Crystal & Symmetry & System & Method & Remark & ΔE_sub [eV] \\
\hline
Ag4Al & No. 12 & Pd atom occupying an Ag lattice site, 1 out of 24 & DFT (r2SCAN) & - & -0.83 \\
Ga8P3As4Sb & No. 6 & Sn atom occupying an As lattice site (site 2 of 4), 1 out of 8 & r²SCAN+SOC & doubtful: it includes the strain energy of another functional's geometry & 1.79 \\
A15 Mo3Sn & No. 223 & W atom occupying a Sn lattice site, 1 out of 8 & mBEEF & doubtful: it includes the strain energy of another functional's geometry & 0.68 \\
orthorhombic germanium(II) selenide & - & Co atom occupying a Ge lattice site, 1 out of 16 & hybrid DFT (HSE06) & doubtful: it includes the strain energy of another functional's geometry & -0.27 \\
Nb2TiSe6 & - & Cl substituting for Se (next to 1 Nb and 2 Ti) in a sheet, 1 in 18 & PET-MAD-S 1.6 (machine-learned potential) & - & -1.16 \\
ReO3-type scandium(III) fluoride & - & Br atom occupying a F lattice site, 1 out of 24 & DFT-PBEsol & - & 3.60 \\
Ta3Nb2TiC6 & No. 2 & Si atom occupying a C lattice site (next to 2 Nb, 3 Ta and 1 Ti), 1 out of 12 & r²SCAN+SOC & doubtful: it includes the strain energy of another functional's geometry & 3.68 \\
CaAl2O4 (calcium monoaluminate) & No. 11 & Sc atom occupying a Ca lattice site, 1 out of 4 & r²SCAN+D3(BJ)-ATM & - & 1.68 \\
Sb2STe2 & No. 166 & As atom occupying a Sb lattice site, 1 out of 14 & r²SCAN+rVV10 & - & 0.45 \\
Ti3Cu3O & Fd-3m & S substituting for O, 1 in 4 & DFT-PBEsol & - & 3.23 \\
Ti6PtSn2 & No. 189 & Cd atom occupying a Sn lattice site, 1 out of 6 & DFT-PBEsol & doubtful & 1.51 \\
FePd3 & No. 139 & Mo atom occupying a Fe lattice site, 1 out of 8 & MACE-MPA-0 (machine-learned potential) & - & 0.19 \\